Calculated properties

When an O atom (bonded to 1 In and 2 Ga at 1.83 to 2.25 Å) in non-crystalline In–Ga–Zn oxide with [In]:[Ga]:[Zn] = 1:4:1 (pristine, quenched model 4) is calculated with LAK on r2SCAN geometries (remark: such values missed their lab check; a learned potential made the glass), the C_Q(¹⁷O) is 3.83 MHz.
We ran r2SCAN with semicore states on an O atom (bonded to 2 In, 1 Ga and 1 Zn at 1.85 to 2.43 Å) in non-crystalline In–Ga–Zn oxide with [In]:[Ga]:[Zn] = 3:2:1 (pristine, quenched model 8) (remark: such values missed their lab check; a learned potential made the glass) and found that its C_Q(¹⁷O) is -3.30 MHz.
When an O atom (bonded to 1 In and 2 Ga; 3.41 Å from the defect) at an O vacancy holding two H (charge 0; as two H on metals; the missing O was bonded to 1 In and 2 Ga; nearest metals Ga at 1.8 Å, In at 2.2 Å, Ga at 2.4 Å, Ga at 3.4 Å and Ga at 3.8 Å) in non-crystalline In–Ga–Zn oxide with [In]:[Ga]:[Zn] = 2:3:1 is calculated with LAK on r2SCAN geometries (remark: such values missed their lab check; a learned potential made the glass), the C_Q(¹⁷O) is 5.77 MHz.
When an O atom (bonded to 1 In and 2 Ga; 3.83 Å from the defect) at interstitial H (charge -1; as H on metal; nearest metals In at 1.8 Å, Ga at 2.9 Å, Ga at 3.0 Å, Ga at 3.2 Å and Ga at 3.3 Å) in amorphous indium-gallium oxide (1:1 In:Ga) is calculated with LAK on r2SCAN geometries (remark: such values missed their lab check; a learned potential made the glass; usually not the lowest form at this charge), the C_Q(¹⁷O) is 5.19 MHz.
We ran HSE06 on r2SCAN geometries on an O atom (bonded to 2 In, 1 Ga and 1 Zn; 3.85 Å from the defect) at an O vacancy holding one H (charge -1; as H on metal; the missing O was bonded to 4 In; nearest metals In at 1.5 Å, In at 2.1 Å, In at 2.2 Å, In at 2.5 Å and Zn at 3.7 Å) in non-crystalline In–Ga–Zn oxide with [In]:[Ga]:[Zn] = 5:1:6 (remark: such values missed their lab check; a learned potential made the glass; it may ionize in a larger cell; metals trap two of the electrons, and in HSE06 such forms are almost never as stable as charge +1) and found that its C_Q(¹⁷O) is -2.98 MHz.
We ran LAK on r2SCAN geometries on an O atom (bonded to 2 In and 2 Ga; 3.71 Å from the defect) at an O vacancy holding one H (charge -1; as H on metal; the missing O was bonded to 3 Ga; nearest metals Ga at 1.7 Å, Ga at 2.0 Å, Ga at 2.2 Å, Ga at 3.0 Å and Zn at 3.3 Å) in amorphous InGaZnO4 (cooled at 3 K/ps) (remark: such values missed their lab check; a learned potential made the glass; metals trap two of the electrons, and in HSE06 such forms are almost never as stable as charge +1) and found that its C_Q(¹⁷O) is 2.83 MHz.
We ran LAK on r2SCAN geometries on an O atom (bonded to 2 Ga and 1 Zn; 3.65 Å from the defect) at interstitial H (charge +1; as a hydroxyl; nearest metals Ga at 2.3 Å, Ga at 2.4 Å, Ga at 2.6 Å, Zn at 2.6 Å and Zn at 3.0 Å) in amorphous Ga-Zn oxide (Ga:Zn = 2:1) (remark: such values missed their lab check; a learned potential made the glass) and found that its C_Q(¹⁷O) is 4.20 MHz.
When an O atom (bonded to 1 Ga and 3 Zn at 1.85 to 2.13 Å) in amorphous gallium-zinc oxide (1:2 Ga:Zn) (pristine, quenched model 5) is calculated with LAK on r2SCAN geometries (remark: such values missed their lab check; a learned potential made the glass; the sign means little, as η is near 1), the C_Q(¹⁷O) is -2.65 MHz.
When an O atom (bonded to 2 In and 1 Ga; 3.84 Å from the defect) at interstitial H (charge +1; as a hydroxyl; nearest metals Ga at 2.3 Å, In at 2.6 Å, In at 2.6 Å, Ga at 2.7 Å and Ga at 2.7 Å) in amorphous indium-gallium oxide (1:2 In:Ga) is calculated with LAK on r2SCAN geometries (remark: such values missed their lab check; a learned potential made the glass), the C_Q(¹⁷O) is 4.11 MHz.
When an O atom (bonded to 3 In and 1 Zn; 3.51 Å from the defect) at an O vacancy holding one H (charge -1; as H on metal; the missing O was bonded to 4 In; nearest metals In at 1.7 Å, In at 2.4 Å, In at 2.4 Å, In at 2.8 Å and Zn at 3.4 Å) in amorphous indium-zinc oxide (5:1 In:Zn) is calculated with HSE06 on r2SCAN geometries (remark: such values missed their lab check; a learned potential made the glass; metals trap two of the electrons, and in HSE06 such forms are almost never as stable as charge +1), the C_Q(¹⁷O) is -1.47 MHz.
When an O atom (bonded to 2 In and 1 Zn; 3.83 Å from the defect) at an O vacancy holding one H (charge +1; as H on metal; the missing O was bonded to 3 In and 1 Zn; nearest metals In at 2.1 Å, In at 2.2 Å, Zn at 2.6 Å, In at 2.7 Å and Zn at 2.9 Å) in non-crystalline In–Ga–Zn oxide with [In]:[Ga]:[Zn] = 3:1:1 is calculated with LAK on r2SCAN geometries (remark: such values missed their lab check; a learned potential made the glass), the C_Q(¹⁷O) is 5.59 MHz.
We ran HSE06 on r2SCAN geometries on an O atom (bonded to 3 Ga; 2.64 Å from the defect) at an O vacancy holding one H (charge +1; as H on metal; the missing O was bonded to 3 Ga; nearest metals Ga at 1.7 Å, Ga at 1.8 Å, Ga at 2.6 Å, Ga at 3.3 Å and Ga at 3.4 Å) in amorphous gallium-zinc oxide (5:1 Ga:Zn) (remark: such values missed their lab check; a learned potential made the glass; includes a lasting rearrangement of the glass) and found that its C_Q(¹⁷O) is 3.02 MHz.
We ran HSE06 on r2SCAN geometries on an O atom (bonded to 4 In; 3.98 Å from the defect) at an O vacancy holding one H (charge +1; as H on metal; the missing O was bonded to 4 In; nearest metals In at 2.3 Å, In at 2.4 Å, In at 2.5 Å, In at 2.5 Å and In at 3.0 Å) in amorphous In2O3 (remark: such values missed their lab check; a learned potential made the glass) and found that its C_Q(¹⁷O) is 1.98 MHz.
When an O atom (bonded to 3 In and 1 Zn at 1.93 to 2.32 Å) in amorphous indium-zinc oxide (1:1 In:Zn) (pristine, quenched model 7) is calculated with LAK on r2SCAN geometries (remark: such values missed their lab check; a learned potential made the glass), the C_Q(¹⁷O) is -1.45 MHz.
When an O atom (bonded to 2 Ga and 1 Zn; 3.17 Å from the defect) at an O vacancy (charge +2; the missing O was bonded to 2 Ga and 1 Zn; nearest metals Ga at 1.4 Å, Zn at 2.2 Å, Ga at 2.5 Å, Zn at 2.7 Å and Zn at 2.8 Å) in non-crystalline In–Ga–Zn oxide with [In]:[Ga]:[Zn] = 2:1:3 is calculated with r²SCAN (remark: such values missed their lab check; a learned potential made the glass; includes a lasting rearrangement of the glass), the C_Q(¹⁷O) is -3.18 MHz and the asymmetry parameter η of the electric field gradient tensor is 0.88.
When an O atom (bonded to 1 In and 2 Ga at 1.85 to 2.19 Å) in amorphous indium-gallium oxide (1:5 In:Ga) (pristine, quenched model 5) is calculated with r2SCAN with semicore states (remark: such values missed their lab check; a learned potential made the glass), the C_Q(¹⁷O) is 5.80 MHz.
When an O atom (bonded to 1 In and 3 Zn; 2.99 Å from the defect) at interstitial H (charge -1; as H on metal; nearest metals Zn at 1.6 Å, In at 1.8 Å, Zn at 2.3 Å, Zn at 3.3 Å and In at 3.4 Å) in amorphous In-Zn oxide (In:Zn = 1:2) is calculated with LAK on r2SCAN geometries (remark: such values missed their lab check; a learned potential made the glass; usually not the lowest form at this charge), the C_Q(¹⁷O) is 2.79 MHz.
We ran r²SCAN on an O atom (bonded to 1 Ga and 3 Zn; 2.55 Å from the defect) at an O vacancy with one H 2.6 Å away (charge -1; as H on metal; the missing O was bonded to 1 Ga and 2 Zn; the metals nearest to the vacant site are Zn at 1.4 Å, Zn at 1.5 Å, Zn at 1.8 Å, Ga at 2.5 Å and Zn at 2.9 Å) in amorphous gallium-zinc oxide (1:5 Ga:Zn) (remark: such values missed their lab check; a learned potential made the glass; it may ionize in a larger cell; metals trap two of the electrons, and in HSE06 such forms are almost never as stable as charge +1) and found that its C_Q(¹⁷O) is -3.07 MHz and its asymmetry parameter η of the electric field gradient tensor is 0.78.
When an O atom (bonded to 3 Ga; 2.84 Å from the defect) at interstitial H (charge -1; as H on metal; nearest metals Ga at 1.7 Å, Ga at 1.8 Å, Ga at 2.6 Å, Ga at 2.9 Å and Ga at 3.2 Å) in amorphous Ga2O3 is calculated with LAK on r2SCAN geometries (remark: such values missed their lab check; a learned potential made the glass; usually not the lowest form at this charge), the C_Q(¹⁷O) is 4.93 MHz.
When an O atom (bonded to 2 In and 2 Zn; 3.15 Å from the defect) at two interstitial H from a split H2 (charge 0; as one H on metal and a hydroxyl; the metals nearest to either H are Zn at 1.7 Å, Zn at 1.8 Å, Ga at 2.3 Å, Zn at 2.5 Å and In at 2.7 Å) in amorphous In-Ga-Zn oxide (In:Ga:Zn = 1:3:6) is calculated with r²SCAN (remark: such values missed their lab check; a learned potential made the glass), the C_Q(¹⁷O) is 4.24 MHz and the asymmetry parameter η of the electric field gradient tensor is 0.82.
We ran LAK on r2SCAN geometries on an O atom (bonded to 1 Ga and 3 Zn; 2.95 Å from the defect) at an O vacancy holding two H (charge 0; as two H on metals; the missing O was bonded to 2 Ga and 1 Zn; nearest metals Ga at 1.8 Å, Ga at 2.1 Å, Zn at 2.1 Å, Ga at 3.5 Å and Zn at 3.7 Å) in amorphous gallium-zinc oxide (1:1 Ga:Zn) (remark: such values missed their lab check; a learned potential made the glass) and found that its C_Q(¹⁷O) is 3.09 MHz.
We ran r2SCAN with semicore states on an O atom (bonded to 2 In and 1 Ga at 1.91 to 2.05 Å) in amorphous indium-gallium oxide (2:1 In:Ga) (pristine, quenched model 5) (remark: such values missed their lab check; a learned potential made the glass) and found that its C_Q(¹⁷O) is 4.30 MHz.
We ran r²SCAN on an O atom (bonded to 1 In and 3 Zn; 3.41 Å from the defect) at an O vacancy (charge 0; the missing O was bonded to 1 In, 1 Ga and 1 Zn; nearest metals Ga at 1.6 Å, Zn at 1.8 Å, In at 2.5 Å, Zn at 3.2 Å and Ga at 3.3 Å) in non-crystalline In–Ga–Zn oxide with [In]:[Ga]:[Zn] = 1:2:1 (remark: such values missed their lab check; a learned potential made the glass) and found that its C_Q(¹⁷O) is 3.19 MHz and its asymmetry parameter η of the electric field gradient tensor is 0.59.
When an O atom (bonded to 2 In and 1 Ga; 3.15 Å from the defect) at an O vacancy (charge 0; the missing O was bonded to 2 In, 1 Ga and 1 Zn; nearest metals Zn at 1.7 Å, Ga at 2.0 Å, In at 2.4 Å, In at 2.6 Å and Ga at 3.2 Å) in non-crystalline In–Ga–Zn oxide with [In]:[Ga]:[Zn] = 4:1:1 is calculated with LAK on r2SCAN geometries (remark: such values missed their lab check; a learned potential made the glass), the C_Q(¹⁷O) is 5.07 MHz.
When an O atom (bonded to 1 In and 2 Ga; 3.81 Å from the defect) at interstitial H (charge +1; as a hydroxyl; nearest metals Ga at 2.5 Å, Ga at 2.5 Å, Zn at 2.6 Å, In at 2.7 Å and In at 2.7 Å) in non-crystalline In–Ga–Zn oxide with [In]:[Ga]:[Zn] = 2:1:2 is calculated with r²SCAN (remark: such values missed their lab check; a learned potential made the glass; includes a lasting rearrangement of the glass), the C_Q(¹⁷O) is 4.63 MHz and the asymmetry parameter η of the electric field gradient tensor is 0.78.
When an O atom (bonded to 4 Zn; 2.95 Å from the defect) at an O vacancy holding two H (charge +2; as one H on metal and a hydroxyl; the missing O was bonded to 4 Zn; nearest metals Zn at 1.9 Å, Zn at 1.9 Å, Zn at 2.1 Å, Zn at 3.2 Å and Zn at 3.4 Å) in amorphous indium-zinc oxide (1:3 In:Zn) is calculated with r²SCAN (remark: such values missed their lab check; a learned potential made the glass), the C_Q(¹⁷O) is 1.94 MHz and the asymmetry parameter η of the electric field gradient tensor is 0.67.
When an O atom (bonded to 1 Ga and 3 Zn; 3.16 Å from the defect) at an O vacancy holding one H (charge +1; as H on metal; the missing O was bonded to 3 In and 1 Zn; nearest metals Zn at 1.9 Å, In at 2.1 Å, In at 2.2 Å, In at 2.8 Å and Zn at 3.0 Å) in non-crystalline In–Ga–Zn oxide with [In]:[Ga]:[Zn] = 5:1:3 is calculated with r²SCAN (remark: such values missed their lab check; a learned potential made the glass), the C_Q(¹⁷O) is 1.77 MHz and the asymmetry parameter η of the electric field gradient tensor is 0.80.
We ran HSE06 on r2SCAN geometries on an O atom (bonded to 3 In and 1 Zn; 3.25 Å from the defect) at interstitial H (charge +1; as a hydroxyl; nearest metals Zn at 2.4 Å, In at 2.6 Å, In at 2.7 Å, In at 2.7 Å and Zn at 3.0 Å) in amorphous indium-zinc oxide (2:1 In:Zn) (remark: such values missed their lab check; a learned potential made the glass; includes a lasting rearrangement of the glass) and found that its C_Q(¹⁷O) is 1.87 MHz.